Calculated properties

crystal; case; functional; remark; result
interstitial Pt solute atom in hydrogenated amorphous silicon carbonitride SiCN:H (39% H); q = +3, midgap Fermi level, mean over the most stable site in each supercell; r2SCAN+rVV10 on r2SCAN geometries; "not checked against measurements; the glass is a bond-switching model; charge or spin leaves the guest in some cells; the glass settled further in some cells"; "incorporation energy with respect to bulk Pt 6.91 eV; solution energy relative to a free Pt atom 0.80 eV"
gas-phase dissociative ionization e⁻ + MoCl3(NMe2) → MoCl3 + NMe2⁺ (rearranged) + 2 e⁻; -; ωB97M-V//ωB97X-D3(BJ); not checked against measurements; 0 K thermochemical threshold energy 8.52 eV
an SnS-type monolayer of Ge2STe (Ge and S above, Ge and Te below); uniform polarization reversal at fixed lattice, s is the path length over all atoms; r2SCAN+rVV10; not checked against measurements; "polar metal displacement u_armchair at s = 0.4 Å 0.33 Å; polar metal displacement u_armchair at s = 0.84 Å 0.16 Å; polar metal displacement u_armchair at s = 1.26 Å 0.12 Å; polar metal displacement u_armchair at s = 1.66 Å 0.09 Å; polar metal displacement u_armchair at s = 1.93 Å 0.11 Å; polar metal displacement u_armchair at s = 2.3 Å 0.13 Å"
slab model of the tetragonal Hf₀.₅Zr₀.₅O₂ (100) surface (P42/nmc, free-standing, 8 cation layers); indexing cell: 3.6 × 3.6 × 5.2 Å, cation order: alternating Hf/Zr planes, adsorbates: none; one-shot HSE06 on r2SCAN+rVV10 orbitals and geometries; "not checked against measurements; it may have no barrier to the lower form; only metastable; the k-mesh can miss a band edge"; average electron affinity (EA) of the top and bottom surfaces 2.15 eV